Computed values

According to r2SCAN+U+rVV10, SnMoO2 in #13 has a 2p-projected electron count per O site in the occupied bands of 5.0 and a centre of gravity of the occupied O 2p states with respect to the Fermi energy of -5.01 eV. At the r2SCAN level, Ca3CuAg3 in #12 shows a 3d-projected electron count per Cu site in the occupied bands of 9.9, a centre of gravity of the occupied Cu 3d states with respect to the Fermi energy of -2.68 eV, a 4d-projected electron count per Ag site in the occupied bands of 9.9 and a centre of gravity of the occupied Ag 4d states with respect to the Fermi energy of -5.17 eV. At the r2SCAN level, Li2MgPt2O6 in C2/m shows a 5d-projected electron count per Pt site in the occupied bands of 7.7, an occupied Pt 5d band center relative to the valence band maximum of -3.57 eV, a 2p-projected electron count per O site in the occupied bands of 5.0 and an occupied O 2p band center relative to the valence band maximum of -3.48 eV. At the r2SCAN level, YCu2S3 in #12 shows a 4d-projected electron count per Y site in the occupied bands of 1.8, a 3d-projected electron count per Cu site in the occupied bands of 9.6, a centre of gravity of the occupied Cu 3d states with respect to the Fermi energy of -2.35 eV, a 3p-projected electron count per S site in the occupied bands of 4.8 and a centre of gravity of the occupied S 3p states with respect to the Fermi energy of -3.27 eV. At the r2SCAN level, TbAl in Pbcm shows a 5d-projected electron count per Tb site in the occupied bands of 2.2, a centre of gravity of the occupied Tb 5d states with respect to the Fermi energy of -1.65 eV, a 3p-projected electron count per Al site in the occupied bands of 2.3 and a centre of gravity of the occupied Al 3p states with respect to the Fermi energy of -2.28 eV. At the r2SCAN level, La2Zn3 in #43 shows a 5d-projected electron count per La site in the occupied bands of 2.7, a centre of gravity of the occupied La 5d states with respect to the Fermi energy of -1.43 eV, a 4f-projected electron count per La site in the occupied bands of 0.2, a centre of gravity of the occupied La 4f states with respect to the Fermi energy of -0.94 eV, a 3d-projected electron count per Zn site in the occupied bands of 9.9 and a centre of gravity of the occupied Zn 3d states with respect to the Fermi energy of -7.18 eV. According to r2SCAN, LaYMn2Si2 in P4mm has a 3d-projected electron count per Mn site in the occupied bands of 5.6, a centre of gravity of the occupied Mn 3d states with respect to the Fermi energy of -3.36 eV, a 3p-projected electron count per Si site in the occupied bands of 3.3 and a centre of gravity of the occupied Si 3p states with respect to the Fermi energy of -2.79 eV. At the r2SCAN+rVV10 level, Bi in #62 shows a 6s-projected electron count per Bi site in the occupied bands of 1.9, a centre of gravity of the occupied Bi 6s states with respect to the Fermi energy of -10.88 eV, a 6p-projected electron count per Bi site in the occupied bands of 3.1 and a centre of gravity of the occupied Bi 6p states with respect to the Fermi energy of -2.66 eV. At the r2SCAN level, Sr3PdAg in P21/c shows a 4d-projected electron count per Pd site in the occupied bands of 9.7, a centre of gravity of the occupied Pd 4d states with respect to the Fermi energy of -2.65 eV, a 4d-projected electron count per Ag site in the occupied bands of 9.9 and a centre of gravity of the occupied Ag 4d states with respect to the Fermi energy of -5.15 eV. According to r2SCAN, GdOsB2 in #62 has a 5d-projected electron count per Gd site in the occupied bands of 2.2, a centre of gravity of the occupied Gd 5d states with respect to the Fermi energy of -3.10 eV, a 4f-projected electron count per Gd site in the occupied bands of 7.1, a centre of gravity of the occupied Gd 4f states with respect to the Fermi energy of -4.28 eV, a 5d-projected electron count per Os site in the occupied bands of 6.8 and a centre of gravity of the occupied Os 5d states with respect to the Fermi energy of -3.07 eV. According to r2SCAN, KCa2Nb3O10 in P21/m has a 3p-projected electron count per K site in the occupied bands of 6.0, an occupied K 3p band center relative to the valence band maximum of -11.09 eV, a 4d-projected electron count per Nb site in the occupied bands of 2.6, an occupied Nb 4d band center relative to the valence band maximum of -3.48 eV, a 2p-projected electron count per O site in the occupied bands of 5.0 and an occupied O 2p band center relative to the valence band maximum of -2.07 eV. According to r2SCAN, Sr3Ag in P4/mmm has a 4d-projected electron count per Ag site in the occupied bands of 9.9 and a centre of gravity of the occupied Ag 4d states with respect to the Fermi energy of -4.85 eV. At the r2SCAN level, SrAgAu4 in #216 shows a 4d-projected electron count per Ag site in the occupied bands of 9.9, a centre of gravity of the occupied Ag 4d states with respect to the Fermi energy of -4.56 eV, a 5d-projected electron count per Au site in the occupied bands of 9.8 and a centre of gravity of the occupied Au 5d states with respect to the Fermi energy of -4.80 eV. At the r2SCAN+U level, K2InPuO6 in #225 shows a 3p-projected electron count per K site in the occupied bands of 6.0, an occupied K 3p band center relative to the valence band maximum of -11.32 eV, a 5s-projected electron count per In site in the occupied bands of 0.6, an occupied In 5s band center relative to the valence band maximum of -5.37 eV, a 5p-projected electron count per In site in the occupied bands of 0.7 and an occupied In 5p band center relative to the valence band maximum of -3.27 eV. At the r2SCAN+U level, Ca3YMn3O3(BO3)4 in #6 shows a 2p-projected electron count per O site in the occupied bands of 5.1 and an occupied O 2p band center relative to the valence band maximum of -3.88 eV. At the r2SCAN level, SmPd2As2 in #139 shows a 5d-projected electron count per Sm site in the occupied bands of 2.1, a centre of gravity of the occupied Sm 5d states with respect to the Fermi energy of -2.92 eV, a 4d-projected electron count per Pd site in the occupied bands of 9.3, a centre of gravity of the occupied Pd 4d states with respect to the Fermi energy of -3.53 eV, a 4s-projected electron count per As site in the occupied bands of 1.6 and a centre of gravity of the occupied As 4s states with respect to the Fermi energy of -12.14 eV.